Formula  Symmetry  Method  Heat of formation [eV per atom]
orthorhombic CaPdSn4  #63  GGA-PBEsol  -0.46